Formula, Space group, Case, Theory, "Electronic density of states at the Fermi energy, N(EF) [states/(eV atom)]"
TaC, "Fm-3m, #225", "freestanding nanowire (growth direction [100], diameter 1.01 nm), 32 atoms per repeat, as Ta16C16", DFT (r2SCAN), 0.320